Computed values

With r2SCAN+rVV10, we obtain for MgPtSe2 in Immm a DOS(E_F) of 0.055 per eV per atom.
With r²SCAN, we obtain for Sr2Ni5Cu12 in R-3m a DOS(E_F) of 0.44 per eV per atom.
Calculations on Mg3TaIr4 in P4/mmm with r²SCAN yield a DOS(E_F) of 0.22 per eV per atom.
Calculations on BaMg2Si2 in P4/nmm with r²SCAN yield a DOS(E_F) of 0.17 per eV per atom.
Calculations on Hf2Co2Ag in P4/mbm with r²SCAN yield a DOS(E_F) of 0.67 per eV per atom.
Calculations on Pd4Pt2Zn in C2/m with r²SCAN yield a DOS(E_F) of 1.13 per eV per atom.
With r²SCAN, we obtain for SrCa2Zn in Pnma a DOS(E_F) of 0.82 per eV per atom.
Calculations on Sr2Co3RuGe4 in P-4m2 with r²SCAN yield a DOS(E_F) of 0.35 per eV per atom.
Calculations on L21 NdCu2In with r²SCAN yield a DOS(E_F) of 0.32 per eV per atom.
Calculations on Ni3Zn4 in R-3m with r²SCAN yield a DOS(E_F) of 0.54 per eV per atom.
Calculations on Hf4CuAlN2 in P-6m2 with r²SCAN yield a DOS(E_F) of 0.39 per eV per atom.
Calculations on Sr3Ag6Sb5 in Pmmn with r2SCAN+rVV10 yield a DOS(E_F) of 0.30 per eV per atom.
With r²SCAN, we obtain for SrGaAl in P4/nmm a DOS(E_F) of 0.19 per eV per atom.
Calculations on Cs4TlCe3Se8 in R-3m with r2SCAN+rVV10 yield a DOS(E_F) of 1.11 per eV per atom.
With r²SCAN, we obtain for VRh2Ir in Amm2 a DOS(E_F) of 0.49 per eV per atom.
Calculations on Na3Cd4F12 in Im-3 with r²SCAN yield a DOS(E_F) of 0.40 per eV per atom.
With r²SCAN, we obtain for HfPd9Ga2 in P4/mmm a DOS(E_F) of 0.56 per eV per atom.
With r²SCAN, we obtain for CrFe4Ir in F-43m a DOS(E_F) of 0.48 per eV per atom.
Calculations on LaCu3Ru4O12 in Im-3 with r²SCAN yield a DOS(E_F) of 0.36 per eV per atom.
With r²SCAN, we obtain for Ir4SiP in P4/mmm a DOS(E_F) of 0.59 per eV per atom.
With r²SCAN, we obtain for SrPd5As3 in Cmcm a DOS(E_F) of 0.38 per eV per atom.
With r²SCAN, we obtain for NiPtGa2 in C2/m a DOS(E_F) of 0.40 per eV per atom.
With r2SCAN+U, we obtain for Mg2V4O9 in C2/c a DOS(E_F) of 0.14 per eV per atom.
Calculations on GdAu in Pm-3m with r²SCAN yield a DOS(E_F) of 0.53 per eV per atom.